{"formula": "bimolecular gas-phase exchange VCl4 + Al(C2H5)3 → V(C2H5)Cl3 + Al(C2H5)2Cl", "xc": "ωB97X-D3(BJ)", "V-Cl distance (reacting bond in the first reactant) [Å]": 2.12, "V-Cl Mayer bond order (reacting bond in the first reactant)": 1.20, "Hirshfeld charge on the V in the first reactant [e]": 0.34, "Al-C distance (reacting bond in the second reactant) [Å]": 1.96, "Al-C Mayer bond order (reacting bond in the second reactant)": 1.03, "Hirshfeld charge on the Al in the second reactant [e]": 0.57}
{"formula": "transition state of the gas-phase ligand exchange VOCl3 + Al(N(CH3)2)3 → VO(N(CH3)2)Cl2 + Al(N(CH3)2)2Cl", "case": "2-step reaction in the singlet state, step 1", "xc": "ωB97X-D3(BJ)", "V-Cl distance (bond that the reaction breaks) [Å]": 2.20, "V-Cl Mayer bond order (bond that the reaction breaks)": 1.03, "Al-N distance (bond that the reaction breaks) [Å]": 1.90, "Al-N Mayer bond order (bond that the reaction breaks)": 0.70, "V-N distance (bond that the reaction forms) [Å]": 2.17, "V-N Mayer bond order (bond that the reaction forms)": 0.58}
{"formula": "the reactant complex of the gas-phase ligand exchange VCl4 + Zn(C2H5)2 → V(C2H5)Cl3 + Zn(C2H5)Cl", "case": "doublet", "xc": "ωB97X-D3(BJ)", "V-Cl distance (bond that the reaction breaks) [Å]": 2.13, "V-Cl Mayer bond order (bond that the reaction breaks)": 1.16, "Zn-C distance (bond that the reaction breaks) [Å]": 1.96, "Zn-C Mayer bond order (bond that the reaction breaks)": 0.97, "V-C distance (bond that the reaction forms) [Å]": 3.85, "V-C Mayer bond order (bond that the reaction forms)": 0.00}
{"formula": "the gas-phase abstraction VCl4 + SiCl3 → VCl3 + SiCl4", "xc": "ωB97X-D3(BJ)", "V-Cl distance (reacting bond in the first reactant) [Å]": 2.12, "V-Cl Mayer bond order (reacting bond in the first reactant)": 1.20, "Hirshfeld charge on the V in the first reactant [e]": 0.34}